Within PBEsol ΔSCF on r2SCAN+rVV10 geometries, a Zn atom (in a molecule with no bond to the surface; bonded to 2 C) of intact adsorbed ZnEt2 on α-cristobalite SiO2(101) with 2.4 OSiMe3 and 2.4 OH per nm² (coverage 0.61 per nm²) (remark: its lab check passed, but had no case like this; one of several forms of this termination; its calibration, in a metal, may not carry over) is found to have a Zn 2p3/2 core-level binding energy (CLBE, from the surface's pre-adsorption vacuum level, aligned to one measured peak) of 1026.68 eV.
Within r2SCAN+rVV10, lutetium-doped Hf₀.₅Zr₀.₅O₂ in the polar Pca2_1 phase, Lu on 6.25% of cation sites with compensating V_O on 1.56% of O sites ((111) film, -2% biaxial strain, Hf₁₅Zr₁₅Lu₂O₆₃ SQS cell, homogeneous polarization switching via Pbcm with O crossing the cation planes) is found to have a V/N_cation at the transition state of 32.43 Å³ and a calculated energy band gap (at the transition state) of 3.60 eV.